compound & space group & case & method & remark & result \\
\hline
BaY2NiO5 & Immm & - & r2SCAN+rVV10 & not the ground state & net magnetic moment 0.22 μB/atom \\
Ca2RhPt3Sn4 & P-4m2 & neutral Sn vacancy (site 1 of 3), 30-atom cell & GGA-PBEsol & - & density of states within about 0.4 eV of the Fermi level 0.518 states/eV per atom \\
delta-tungsten mononitride & P-6m2 & W-site Cd (CdW), 1 out of 18 & HSE & - & density of states within about 0.4 eV of the Fermi level 0.290 states/eV per atom \\
intermetallic PdNiAu2Sn6 & P21/c & (010) slab, film thickness 9.6 Å & r2SCAN+rVV10 & - & surface energy 0.87 J/m2 \\
Fe2Co3Ni2 & R3m & (11-20) surface, 3.7 Å film & r²SCAN & - & mean distance to the nearest neighbour 2.321 Å; distance between the film's outermost nuclei 2.517 Å; shortest distance between two atoms 2.190 Å \\
Bi2Te2Se & P21/m & (001) slab, film thickness 11.9 Å & GGA-PBEsol & - & surface energy 0.41 J/m2 \\
Cd6S4SeTe & R3 & - & DD-r2SCANH & - & theoretical widest gap near the Fermi level 2.144 eV; theoretical gap between filled and empty levels 2.144 eV \\
cesium thorium chloride Cs2ThCl6 & P-3m1 & neutral vacancy on the Cl sublattice (VCl), vs. pure elements, 27 atoms/cell & r²SCAN & - & formation energy 4.60 eV \\
intermetallic SrLa2Cu3Ag3 & P-62m & - & GGA-PBEsol & - & density of states within about 0.4 eV of the Fermi level 0.618 states/eV per atom; energy of mixing from SrLa2Cu6 and SrLa2Ag6 in the P6/mmm structure 20.93 meV/atom \\
Mg3WRh4 & I4/mmm & (100) surface, 10.9 Å film & r²SCAN & - & theoretical band gap 0.00 eV \\
iridium gallium oxide IrGa2O6 & Pnnm & (001) slab, film thickness 12.5 Å & r²SCAN & - & theoretical band gap 0.00 eV \\
lithium strontium tantalum oxide LiSr4Ta3O12 & Im-3m & - & DFT-LDA & - & theoretical band gap 2.80 eV \\
intermetallic FeCo3Pd2 & P-3m1 & (10-10) slab, film thickness 9.0 Å & r2SCAN+rVV10 & - & work function 4.72 eV \\
Ti4SnC2P & P-6m2 & (11-20) surface, 7.9 Å film & r²SCAN & - & surface energy 2.23 J/m2 \\
intermetallic LaIr2Al2 & P4/nmm & (100) slab, film thickness 10.7 Å & r²SCAN & - & surface energy 1.65 J/m2 \\
intermetallic TiTa2Mo & Immm & - & MS-B86bl & - & density of states within about 0.2 eV of the Fermi level 1.100 states/eV per atom; mean Fermi velocity 4.005 10⁵ m/s \\